Compound & Space group & System & Functional & Remark & Result \\
\hline
4H-silicon carbide & - & B$_{Si}$-Mg$_{Si}$, kk configuration on Si sites, total magnetic moment 2 μ_B for q = -1 and 1 μ_B for q = -2 & HISS & the spin is unsure & generalized coordinate change ΔQ, charge states -1/-2 0.85 amu^½ Å; largest atomic displacement between the -1 and -2 charge states 0.07 Å \\
monoclinic ZrO2 & P21/c & La on Zr's site, net spin 2 μB at charge +1 and 1 μB at charge 0 & DD-r2SCAN & the same atoms are lower as another defect & generalized coordinate change ΔQ, charge states +1/0 2.50 amu^½ Å; largest atomic displacement between the +1 and 0 charge states 0.35 Å \\
quartz (silica) & P3$_{2}$21, No. 154 & F$_{O}$-Mg$_{Si}$, total magnetization (μB): 1 for q = +2, 0 for q = +1 & r²SCAN & it has rearranged away from the named sites; the spin is unsure; one charge would lose its carrier to a band & generalized coordinate change ΔQ, charge states +2/+1 2.43 amu^½ Å; largest atomic displacement between the +2 and +1 charge states 0.26 Å \\
an O vacancy near the interface of amorphous Y2O3 on amorphous SiO2 & - & 4.3 Å into the amorphous SiO2 from interface 1, at a site bonded to 2 Si & HSE & one site in one model; not converged with the cell's size; this method missed its lab check; includes rebonding & offset ΔQ of the potential energy minima in the configuration coordinate diagram, +2/0 14.3 amu^½ Å \\
silicon & - & C$_{Si}$-Pt$_{Si}$, total magnetization (μB): 0 for q = 0, 1 for q = -1 & HISS & - & generalized coordinate change ΔQ, charge states 0/-1 1.42 amu^½ Å; largest atomic displacement between the 0 and -1 charge states 0.08 Å \\
indium phosphide & - & Sb$_{In}$ center, total magnetization (μB): 1 for q = +1, 0 for q = 0 & r²SCAN & - & generalized coordinate change ΔQ, charge states +1/0 1.81 amu^½ Å; largest atomic displacement between the +1 and 0 charge states 0.09 Å \\
monoclinic gallium(III) oxide & - & C$_{O}$-Vac$_{O}$, 3-fold Ga-coordinated O site (mean distance 1.91 Å) and 4-fold Ga-coordinated O site (mean distance 2.01 Å), total magnetic moment 1 μB for q = +1 and 0 μB for q = 0, metastable configuration for q = 0 & HSE & one charge is never the lowest (negative U) & generalized coordinate change ΔQ, charge states +1/0 3.79 amu^½ Å; largest atomic displacement between the +1 and 0 charge states 0.43 Å \\